DFT results

RPBE//r²SCAN+rVV10 run on initially bare monoclinic ZrO2(-111), after replacing 6.8 O per nm² by 2 Br each, reaction O(surface) + 2 HBr(g) → 2 Br(surface) + H2O(g), 1.33 nm² cell (remark: not checked against measurements; a rebuilt layer, which a real surface needn't reach) finished: mean reaction energy (from zero up to this coverage) = -0.11 eV, mean reaction energy (from 5.3 per nm² up to this coverage) = 0.17 eV
r2SCAN run on low-density amorphous structure of InGaZnO4 at 4.75 grams per cubic centimetre, 11 non-hydroxyl O atoms (those within 4 Å of the defect) at interstitial H (charge +1; as a hydroxyl; nearest metals Ga at 2.3 Å, Ga at 2.6 Å, In at 2.7 Å, Ga at 2.9 Å and Ga at 3.1 Å) (remark: not checked against measurements; a learned potential made the glass; includes a lasting rearrangement of the glass; without the cell's charged background, about 0.2 eV higher per unit of positive charge) finished: mean initial-state O 1s binding-energy shift (relative to the same atoms without the defect) = 0.23 eV
RPBE//rev-vdW-DF2 run on CH2C(C)C(C)CH2O on O-precovered Ru(0001) (11.8 O/nm²), surface cell area 1.02 nm² (remark: the same calculation in rev-vdW-DF2 missed its lab check on clean surfaces) finished: formation energy (against CH4(g), H2O(g) and H2(g)) = 11.96 eV, change in adsorption energy from the clean surface (positive if weaker) = 3.45 eV
r²SCAN ΔSCF on r²SCAN+rVV10 geometries run on half-monolayer (2×1) phase of O in triply coordinated sites on Mo(110), surface Mo atom (bonded to O and 10 Mo, and to C of the adsorbate; 0.9 Å below the adsorbate-free surface's top heavy atom) beside intact adsorbed AlMe3, adsorbed at a surface density of 0.89 × 10¹⁴ per cm² (remark: its lab check passed, but had no case like this; at best metastable, as a reacted form is lower) finished: core-level Mo 3d5/2 binding energy (from the Fermi level, calibrated to one measured line) = 228.17 eV, core-level Mo 3d5/2 binding-energy shift (relative to the substrate's own line) = 0.28 eV, initial-state part of the Mo 3d5/2 shift (relative to the substrate's own line) = 0.43 eV, final-state (screening) part of the Mo 3d5/2 shift (relative to the substrate's own line) = -0.15 eV
LAK on r²SCAN geometries run on a-InGaZnO (In:Ga:Zn = 4:1:1), O atom (bonded to 1 In, 1 Ga and 2 Zn; 3.20 Å from the defect) at an O vacancy holding one H (charge +1; as H on metal; the missing O was bonded to 3 In and 1 Zn; nearest metals In at 2.0 Å, In at 2.2 Å, Zn at 2.3 Å, In at 2.4 Å and Zn at 3.2 Å) (remark: such values missed their lab check; a learned potential made the glass) finished: quadrupole coupling C_Q of ¹⁷O = 2.10 MHz
r2SCAN run on amorphous In-Zn-O with In:Zn = 1:2, In atom (bonded to 6 O; 2.55 Å from the defect) at interstitial H (charge -1; as a hydroxyl; nearest metals Zn at 2.4 Å, Zn at 2.5 Å, In at 2.6 Å, In at 2.6 Å and In at 2.8 Å) (remark: such values missed their lab check, which had only other elements; a learned potential made the glass; it may ionize in a larger cell; metals trap two of the electrons, and in HSE06 such forms are almost never as stable as charge +1; includes a lasting rearrangement of the glass) finished: quadrupole coupling C_Q of ¹¹⁵In = -137 MHz, field-gradient asymmetry η = 0.78
optB88-vdW//r²SCAN+rVV10 run on bare (100) face of TiC, reaction MoO2Cl2 → MoO2Cl* + Cl*, 1.21 nm² supercell (remark: r2SCAN+rVV10 missed its lab check on barriers; the saddle may be that of another motion) finished: activation barrier (from the adsorbed state) = 1.05 eV, transition-state energy (relative to the separated reactants) = -2.34 eV
LAK ΔSCF on r²SCAN geometries run on amorphous Ga2O3, Ga atom (neighbours O at 1.83, 1.84 and 1.87 Å; H at 1.57 Å; nearest metal Ga at 2.87 Å; 1.57 Å from the defect) at interstitial H (charge -1; as H on metal; nearest metals Ga at 1.6 Å, Ga at 1.9 Å, Ga at 2.8 Å, Ga at 2.9 Å and Ga at 2.9 Å) (remark: not checked against measurements; a learned potential made the glass; usually not the lowest form at this charge; without the cell's charged background, about 0.2 eV higher per unit of positive charge) finished: core-level Ga 2p binding-energy shift (relative to its element's mean in the defect-free film) = -0.10 eV
optB88-vdW//rev-vdW-DF2 run on the reaction MoCl4(g) + 2 Si2H6(g) → MoSi2(s) + 2 SiCl2(g) + 6 H2(g) (remark: this method missed its lab check, putting depositions too far uphill) finished: electronic reaction energy = -1.34 eV, reaction free energy with each gas at 1 bar (200 °C) = -4.17 eV, reaction free energy with each gas at 1 bar (300 °C) = -4.70 eV, reaction free energy with each gas at 1 bar (400 °C) = -5.23 eV
r2SCAN run on a-InGaZnO (In:Ga:Zn = 1:3:2), O atom (bonded to 2 Ga and 1 Zn; 3.71 Å from the defect) at interstitial H (charge -1; as H on metal; nearest metals Zn at 1.8 Å, In at 1.8 Å, Ga at 2.6 Å, Zn at 2.9 Å and Zn at 3.0 Å) (remark: not checked against measurements; a learned potential made the glass; usually not the lowest form at this charge; without the cell's charged background, about 0.2 eV higher per unit of positive charge; with the core hole its sign may differ) finished: initial-state O 1s binding-energy shift (relative to its element's mean in the defect-free film) = 0.35 eV, initial-state O 1s binding-energy shift (relative to the same atom without the defect) = 0.01 eV
ωB97M-V/SMD//B3LYP-D4 run on aqueous-phase hydrolysis of the Ge-O linkage by H3O⁺ in the Ge(OH)3-OGe(OH)3 cluster representing GeO2, microsolvated by 3 extra waters, 1 mol/L etchant, associative route, not the most favorable path found (remark: this method missed its lab check; probably too high, as the hydronium must stay beside the bond) finished: Gibbs energy barrier at 25 °C (largest rise from the reactants or any minimum reached first) = 55.4 kJ/mol
r2SCAN run on one oxygen atom introduced into the amorphous Al60Ti40 structure, in one cell, at the highest saddle of the easiest endless path, with nearby atoms Al 1.89, Ti 2.00, Ti 2.00, Al 2.04 Å away (remark: a learned potential made the glass) finished: rough partial volume of O = 6.8 Å³, change in the cell's magnetic moment on adding O = -0.25 μB, largest displacement of a host atom (one of Ti) = 0.42 Å